DFT results

crystal	symmetry	functional	result
NbAl3	Pm-3m	GGA-PBEsol	mean density of states in a window of roughly ±0.2 eV centred on E_F 0.548 states/eV per atom; avg. Fermi velocity v_F 5.319 10⁵ m/s; modulus of rigidity (Hill average) 69.33 GPa; Hill-averaged Young's modulus 176.6 GPa; C11 184.1 GPa; C12 103.1 GPa
CsPN2	Fd-3m, cubic	MACE-MPA-0 (machine-learned potential)	modulus of rigidity (Hill average) 119.6 GPa; Hill-averaged Young's modulus 279.5 GPa; C11 254.5 GPa; C12 83.42 GPa; C44 149.8 GPa; ν (Hill average) 0.168